Calculated properties

We ran HISS on a (100) surface slab of CaRuSn (approximately 9 Å thick, indexed in the ordered unit cell, with Y on the outermost Ca sites) and found that its N(E) within ~0.2 eV of E_F is 0.597 states/eV per atom.

When TiMo2Ge6 (C222) is calculated with r2SCAN, the length of lattice vector a is 4.896 Å, the b is 8.426 Å and the unit-cell edge length c is 6.659 Å.

When Cr substituting for In in chalcopyrite AgInS2 (I-42d) (1 in 10) is calculated with r2SCAN, the substitution energy is 0.75 eV.

We ran HSE06 on Mg2La2BiSbO (Cmcm) and found that its N(E) within ~0.4 eV of E_F is 0.370 states/eV per atom and its mixing enthalpy with respect to I4/mmm Mg2La2Sb2O and I4/mmm Mg2La2Bi2O is 2.132 meV/atom.

When a neutral zinc-on-platinum antisite (Zn_Pt) in SrPtCuZn (R3m) (32-atom simulation cell, with respect to the elemental phases) is calculated with SevenNet-l3i5 (machine-learned potential), the energy of formation is 1.24 eV.

We ran GW (G0W0@PBEsol) on InAl4P4As (R3m) and found that its calculated largest energy gap near the Fermi level is 1.632 eV and its calculated HOMO-LUMO energy gap ΔE_HL is 1.632 eV.

When the (110) surface plane of MgHf2Zr (P4mm) (4.4 Å slab) is calculated with PBEsol, the calculated E_g is 0.00 eV.

When arsenic substituting for selenium (As_Se) (site 3 of 3) in a sheet of In8Te2Se3S3 (1-in-6 replacement) is calculated with HSE06, the calculated largest energy gap near the Fermi level is 1.736 eV and the calculated HOMO-LUMO energy gap ΔE_HL is 0.000 eV.

When Mn substituting for Cr (site 1 of 2) in Cr3C2 (Cmcm) (1 in 18) is calculated with BEEF-vdW, the N(E) within ~0.4 eV of E_F is 0.811 states/eV per atom.

We ran BLYP on the (110) surface of NbRuNiAl (F-43m) (10.7 Å film) and found that its work function is 3.68 eV.

We ran HSE06 on a neutral Cl interstitial in Na3InCl6 (R3) (30-atom cell) and found that its maximum host-atom displacement Δr_max is 1.273 Å.

We ran PET-OMat-S (machine-learned potential) on the (110) surface plane of NiCu4 (I4/m) (11.9 Å slab) and found that its surface energy γ is 1.84 J m⁻².